Calculated properties

- ordered Sc2Te0.5S0.5 in Imma, orthorhombic: DFT (PBEsol) mean distance from Te to its 6 nearest neighbours 2.852 Å
- Pb2HgSnTeSe3 in Pm: DFT (r2SCAN) mean distance from Te to its 6 nearest neighbours 3.174 Å, mean distance from Se to its 6 nearest neighbours 3.077 Å
- Pb6S2TeSe3 in Cm, monoclinic: DFT (PBEsol) mean distance from Te to its 6 nearest neighbours 3.165 Å, mean distance from Se to its 6 nearest neighbours 3.058 Å
- CaPb4Te2Se3 in Cm, monoclinic: hybrid DFT (HSE06) mean distance from Te to its 6 nearest neighbours 3.197 Å, mean distance from Se to its 6 nearest neighbours 3.112 Å
- ordered Pb2SnSTe1.5Se0.5 in Amm2, orthorhombic: hybrid DFT (HSE06) mean distance from Te to its 6 nearest neighbours 3.222 Å
- Li8Te3SeO16 in P2, monoclinic: DFT (PBEsol) mean distance from Te to its 6 nearest neighbours 1.960 Å, mean distance from Se to its 6 nearest neighbours 1.851 Å